DFT-r2SCAN gives a Zn atom (bonded to 3 O and 1 H; to 4 O without the defect; 1.74 Å from the defect) at an O vacancy holding one H (charge +1; as H on metal; the missing O was bonded to 1 In and 2 Zn; nearest metals Zn at 1.9 Å, Zn at 2.0 Å, In at 2.3 Å, Zn at 2.8 Å and Zn at 3.1 Å) in non-crystalline In–Ga–Zn oxide with [In]:[Ga]:[Zn] = 5:1:6 (remark: such values missed their lab check; a learned potential made the glass; includes a lasting rearrangement of the glass) a quadrupole coupling C_Q of ⁶⁷Zn of -26.8 MHz and a field-gradient asymmetry η of 0.15. DFT-r2SCAN gives a Zn atom (bonded to 4 O; 2.60 Å from the defect) at interstitial H (charge -1; as a hydroxyl; nearest metals Ga at 2.5 Å, Zn at 2.6 Å, Zn at 2.7 Å, Ga at 2.7 Å and Ga at 3.6 Å) in a-GaZnO (Ga:Zn = 1:1) (remark: such values missed their lab check; a learned potential made the glass; metals trap two of the electrons; includes a lasting rearrangement of the glass) a quadrupole coupling C_Q of ⁶⁷Zn of -18.8 MHz and a field-gradient asymmetry η of 0.48. HSE06 on r2SCAN geometries gives a Zn atom (bonded to 4 O; 3.81 Å from the defect) at an O vacancy (charge 0; the missing O was bonded to 3 Ga; nearest metals Ga at 1.3 Å, Ga at 1.8 Å, Ga at 2.9 Å, Zn at 3.4 Å and Ga at 3.5 Å) in a-GaZnO (Ga:Zn = 2:1) (remark: such values missed their lab check; a learned potential made the glass; includes a lasting rearrangement of the glass) a quadrupole coupling C_Q of ⁶⁷Zn of -17.2 MHz. DFT-r2SCAN predicts that a Zn atom (bonded to 4 O; to 5 O without the defect; 2.27 Å from the defect) at interstitial H (charge -1; as a hydroxyl; nearest metals Zn at 2.3 Å, Zn at 2.4 Å, Zn at 2.5 Å, Zn at 2.5 Å and Zn at 2.5 Å) in a-InZnO (In:Zn = 1:3) (remark: such values missed their lab check; a learned potential made the glass; it may ionize in a larger cell; metals trap two of the electrons, and in HSE06 such forms are almost never as stable as charge +1) has a quadrupole coupling C_Q of ⁶⁷Zn of 21.2 MHz and a field-gradient asymmetry η of 0.42. DFT-r2SCAN predicts that a Zn atom (bonded to 4 O at 1.94 to 2.01 Å) (the higher in coupling of 2 such) in a-InZnO (In:Zn = 1:5) (undefected host, quenched structure no. 6) (remark: such values missed their lab check; a learned potential made the glass; the sign means little, as η is near 1) has a quadrupole coupling C_Q of ⁶⁷Zn of 18.9 MHz and a field-gradient asymmetry η of 0.95. DFT-r2SCAN predicts that a Zn atom (bonded to 4 O; 2.48 Å from the defect) at interstitial H (charge +1; as a hydroxyl; nearest metals Ga at 2.4 Å, Zn at 2.4 Å, Zn at 2.5 Å, Ga at 2.6 Å and Zn at 2.7 Å) in amorphous Ga-Zn oxide (Ga:Zn = 1:5) (remark: such values missed their lab check; a learned potential made the glass) has a quadrupole coupling C_Q of ⁶⁷Zn of -20.2 MHz and a field-gradient asymmetry η of 0.71. HSE06 on r2SCAN geometries predicts that a Zn atom (bonded to 4 O; 3.09 Å from the defect) at an O vacancy with one H 2.4 Å away (charge -1; as H on metal; the missing O was bonded to 3 In and 1 Ga; the metals nearest to the vacant site are Ga at 1.4 Å, In at 1.9 Å, In at 2.1 Å, In at 2.5 Å and Ga at 3.4 Å) in non-crystalline InGaZnO₄ (remark: such values missed their lab check; a learned potential made the glass; it may ionize in a larger cell; metals trap two of the electrons, and in HSE06 such forms are almost never as stable as charge +1) has a quadrupole coupling C_Q of ⁶⁷Zn of -18.0 MHz. DFT-r2SCAN predicts that a Zn atom (bonded to 4 O; 3.67 Å from the defect) at an O vacancy (charge 0; the missing O was bonded to 1 In, 1 Ga and 2 Zn; nearest metals Zn at 1.6 Å, Zn at 1.6 Å, In at 2.0 Å, Ga at 2.3 Å and Zn at 3.3 Å) in amorphous In-Ga-Zn oxide (In:Ga:Zn = 2:1:3) (remark: such values missed their lab check; a learned potential made the glass) has a quadrupole coupling C_Q of ⁶⁷Zn of 20.1 MHz and a field-gradient asymmetry η of 0.54. DFT-r2SCAN gives a Zn atom (bonded to 4 O; 3.71 Å from the defect) at interstitial H (charge -1; as H on metal; nearest metals Zn at 1.7 Å, Zn at 1.7 Å, Zn at 3.1 Å, Zn at 3.1 Å and Zn at 3.3 Å) in non-crystalline In–Ga–Zn oxide with [In]:[Ga]:[Zn] = 1:3:6 (remark: such values missed their lab check; a learned potential made the glass; usually not the lowest form at this charge) a quadrupole coupling C_Q of ⁶⁷Zn of 11.4 MHz and a field-gradient asymmetry η of 0.62. DFT-r2SCAN predicts that a Zn atom (bonded to 3 O; to 4 O without the defect; 2.50 Å from the defect) at an O vacancy holding two H (charge +2; as one H on metal and a hydroxyl; the missing O was bonded to 2 In and 2 Zn; nearest metals Zn at 2.2 Å, In at 2.2 Å, Zn at 2.3 Å, In at 2.6 Å and In at 2.9 Å) in a-InZnO (In:Zn = 2:1) (remark: such values missed their lab check; a learned potential made the glass; includes a lasting rearrangement of the glass) has a quadrupole coupling C_Q of ⁶⁷Zn of 44.8 MHz and a field-gradient asymmetry η of 0.34. HSE06 on r2SCAN geometries predicts that a Zn atom (bonded to 4 O; 3.92 Å from the defect) at an O vacancy with two H 4.1 and 4.2 Å away (charge 0; as two H on metals; the missing O was bonded to 4 In; the metals nearest to the vacant site are In at 2.3 Å, In at 2.6 Å, In at 2.6 Å, In at 2.8 Å and Zn at 3.0 Å) in a-InZnO (In:Zn = 1:2) (remark: such values missed their lab check; a learned potential made the glass; the sign means little, as η is near 1) has a quadrupole coupling C_Q of ⁶⁷Zn of 15.9 MHz. LAK on r2SCAN geometries predicts that a Zn atom (bonded to 4 O; 3.48 Å from the defect) at an O vacancy holding one H (charge -1; as H on metal; the missing O was bonded to 2 In and 2 Zn; nearest metals Zn at 1.9 Å, In at 2.1 Å, Zn at 2.7 Å, In at 3.0 Å and Ga at 3.2 Å) in non-crystalline In–Ga–Zn oxide with [In]:[Ga]:[Zn] = 1:1:2 (remark: such values missed their lab check; a learned potential made the glass; metals trap two of the electrons, and in HSE06 such forms are almost never as stable as charge +1) has a quadrupole coupling C_Q of ⁶⁷Zn of -24.1 MHz. LAK on r2SCAN geometries predicts that a Zn atom (bonded to 3 O; to 4 O without the defect; 1.71 Å from the defect) at an O vacancy (charge 0; the missing O was bonded to 1 Ga and 3 Zn; nearest metals Zn at 1.6 Å, Zn at 1.7 Å, Ga at 1.8 Å, Zn at 2.3 Å and Zn at 3.5 Å) in amorphous Ga-Zn oxide (Ga:Zn = 1:2) (remark: such values missed their lab check; a learned potential made the glass) has a quadrupole coupling C_Q of ⁶⁷Zn of -19.3 MHz. LAK on r2SCAN geometries predicts that a Zn atom (bonded to 4 O; 2.73 Å from the defect) at an O vacancy with one H 2.8 Å away (charge -1; as H on metal; the missing O was bonded to 1 In, 1 Ga and 2 Zn; the metals nearest to the vacant site are Ga at 1.5 Å, In at 1.8 Å, Zn at 2.7 Å, Zn at 2.9 Å and Zn at 3.0 Å) in non-crystalline In–Ga–Zn oxide with [In]:[Ga]:[Zn] = 3:1:2 (remark: such values missed their lab check; a learned potential made the glass; it may ionize in a larger cell; metals trap two of the electrons, and in HSE06 such forms are almost never as stable as charge +1) has a quadrupole coupling C_Q of ⁶⁷Zn of 46.8 MHz. DFT-r2SCAN predicts that a Zn atom (bonded to 4 O at 1.93 to 2.04 Å) in a-InZnO (In:Zn = 1:1) (undefected host, quenched structure no. 7) (remark: such values missed their lab check; a learned potential made the glass) has a quadrupole coupling C_Q of ⁶⁷Zn of 11.4 MHz and a field-gradient asymmetry η of 0.71. DFT-r2SCAN gives a Zn atom (bonded to 4 O at 1.87 to 2.15 Å) in amorphous In-Ga-Zn oxide (In:Ga:Zn = 2:3:1) (defect-free, quenched sample 8) (remark: such values missed their lab check; a learned potential made the glass) a quadrupole coupling C_Q of ⁶⁷Zn of 34.2 MHz and a field-gradient asymmetry η of 0.53. LAK on r2SCAN geometries predicts that a Zn atom (bonded to 3 O; 3.92 Å from the defect) at an O vacancy holding one H (charge +1; as H on metal; the missing O was bonded to 3 Ga; nearest metals Ga at 1.7 Å, Ga at 1.8 Å, Ga at 2.6 Å, Ga at 3.3 Å and Ga at 3.4 Å) in amorphous Ga-Zn oxide (Ga:Zn = 5:1) (remark: such values missed their lab check; a learned potential made the glass; includes a lasting rearrangement of the glass) has a quadrupole coupling C_Q of ⁶⁷Zn of 35.0 MHz. HSE06 on r2SCAN geometries gives a Zn atom (bonded to 5 O; 3.40 Å from the defect) at interstitial H (charge -1; as H on metal; nearest metals Ga at 1.8 Å, In at 2.1 Å, Ga at 2.5 Å, Zn at 2.6 Å and Ga at 2.6 Å) in non-crystalline In–Ga–Zn oxide with [In]:[Ga]:[Zn] = 1:3:2 (remark: such values missed their lab check; a learned potential made the glass; usually not the lowest form at this charge) a quadrupole coupling C_Q of ⁶⁷Zn of 24.1 MHz.